Calculated properties

formula; system; theory; remark; Gibbs energy of reaction at 25 °C [kJ/mol]
aqueous process that converts HCl + In(OH)₂(OInCl₂(H₂O))(H₂O) to InCl₃(H₂O) + In(OH)₃(H₂O); pure water as a continuum only, non-dissociated solutes at 1 mol/L; ωB97M-V/C-PCM//B3LYP-D4; checked against only a few measurements; -34.4